First-principles data

reaction of VOCl₃ with HI to form VOCl₂I and HCl in the gas phase
functional: transition-state theory with Eckart tunneling on PBE0-D3(BJ)//ωB97X-D3(BJ)
remark: the same calculation in ωB97M-V missed its lab check on rates
log₁₀ of the rate coefficient in cm³ molecule⁻¹ s⁻¹ at 100 °C in the high-pressure limit: -20.9
log₁₀ of the rate coefficient in cm³ molecule⁻¹ s⁻¹ at 200 °C in the high-pressure limit: -19.2
log₁₀ of the rate coefficient in cm³ molecule⁻¹ s⁻¹ at 300 °C in the high-pressure limit: -18.1
log₁₀ of the rate coefficient in cm³ molecule⁻¹ s⁻¹ at 400 °C in the high-pressure limit: -17.2

electron-attachment-induced CO loss from gas-phase CoF(CO)₃ giving CoF(CO)₂⁻
functional: CCSD(T)//ωB97X-D3(BJ)
remark: not checked against measurements; some of this molecule's thresholds have a large triples correction; a ground state's spin is unsure
reaction threshold energy from thermochemistry at 0 K: -0.90 eV

Ir (Fm3̄m, cubic), free-standing (111) slab, 1.33 nm thick,, 6 atomic layers, 300 K, current along [10-1], by projection on atomic spheres
functional: DFT (r2SCAN)
layer-resolved ballistic conductance fraction (layer 4 from the top): 14.2 %
layer-resolved ballistic conductance fraction (layer 5 from the top): 16.4 %
layer-resolved ballistic conductance fraction (layer 6 from the top): 19.5 %

ordered In₀.₂₅Al₀.₇₅P (P4̄3m, cubic), Mo interstitial, an ordered alloy, with the pure elements as reservoirs
functional: r²SCAN with HSE06 band edges
remark: a lower state may be missing; not checked against measurements
formation energy with the Fermi level at midgap: 3.11 eV
thermodynamically stable charge state at EF = E_VBM + Eg/2: 1 e